| Compound | Case | Theory | Remark | Net Ni growth per cycle (100 °C) [atoms/nm²] | Net Si growth per cycle (100 °C) [atoms/nm²] |
|---|---|---|---|---|---|
| thermal ALD of NiSi on Ni/Si-terminated NiSi(111) from Ni(iPr-amd)2, then Si2Cl6, then H2 | doses: 10 Pa for 2 s then 100 Pa for 10 s then 100 Pa for 10 s, with 5 s purges, iPr-amd: N,N'-diisopropylacetamidinate | a mean-field microkinetic model on r2SCAN+rVV10//rev-vdW-DF2 (worse than guessing on published processes) | this model missed its lab check; growth from the precursor alone may be false; the precursor already loosens a ligand as it lands; the model has no sink for the precursor's carbon, so any that stays limits growth; no growth of NiSi, with solid SiC favoured; that may be false, as this functional puts deposition too far uphill | 0.00 | 0.00 |